DFT results

Compound  Symmetry  Case  Method  Remark  Result
Al₅Ag(101̄0) slab  P3̄m1  thickness t = 12.4 Å  DFT-r2SCAN  -  average nearest-neighbor distance ⟨d_NN⟩ 2.753 angstrom; slab thickness between the outermost nuclei 11.48 angstrom; closest atom–atom distance 2.717 angstrom
Mn6Co6WGe5  P-62m  far pair  PBEsol+DMFT  -  largest persistent d-electron local moment in the paramagnet 2.390 μB; instantaneous d-shell moment (maximum over sites) 2.876 μB
FeScLa₂O₆  P1̄  neutral Oᵢ, 30-atom supercell  PBEsol+DMFT  not the ground state  largest persistent d-electron local moment in the paramagnet 4.676 μB; instantaneous d-shell moment (maximum over sites) 4.706 μB
VCuK₂Se₄(100) slab  Fddd  thickness t = 5.5 Å  DFT-PBEsol  -  surface energy 0.79 J/m2
AlBiTe₃(010) slab  P2₁/m  thickness t = 12.4 Å  DFT-PBEsol  -  average nearest-neighbor distance ⟨d_NN⟩ 2.739 angstrom; slab thickness between the outermost nuclei 11.31 angstrom; closest atom–atom distance 2.593 angstrom
Au₂Rh₃IrLa₄  Cm  -  DFT-r2SCAN  -  S-wave velocity of the polycrystalline material 1.355 km s⁻¹; θ_D from the mean sound velocity 159.8 K
NiCo₂Ru₂Si₁₀  -  (110) thin film, roughly 9 angstroms thick, using the ordered phase's crystallographic axes, outermost cobalt atoms replaced by vanadium  DFT-PBEsol  -  DOS near E_F (about ±0.2 eV) 0.430 states/eV per atom; spin polarisation of the electronic states near the Fermi level 12.64 %; largest atomic spin magnetic moment 1.214 μB
CsHS₂O₇  P1̄  P_O (site 7 of 7), site fraction 1/28  DFT (LDA)  doubtful: it includes the strain energy of another functional's geometry  ΔE_sub 4.03 eV
CuMgSrF₈  Cm  -  DFT-r2SCAN  -  onset of the high-absorption region (α ≥ 10/μm) 0.887 eV; optical reflectivity at a wavelength of 589 nm 15.94 %; index of refraction at 589 nm 1.902; k (589 nm) 0.793; index of refraction at 193 nm 1.201; k (193 nm) 0.012
Fe₃Si₄(010) slab  C2/m  thickness t = 5.4 Å  PBEsol+DMFT  -  largest persistent d-electron local moment in the paramagnet 1.728 μB; instantaneous d-shell moment (maximum over sites) 2.250 μB; mass enhancement m*/m 3.318
CrSCl  Pmmn  -  r2SCAN+rVV10  -  lattice parameter a 3.433 angstrom; cell parameter along the b axis 4.764 angstrom; unit-cell parameter c 7.311 angstrom; ρ 3.320 g/cm^3; average nearest-neighbor distance ⟨d_NN⟩ 2.367 angstrom; average layer-to-layer distance 7.311 angstrom
In3Sn  Pm-3m  -  r2SCAN+SOC  -  enthalpy of formation 0.06 eV per atom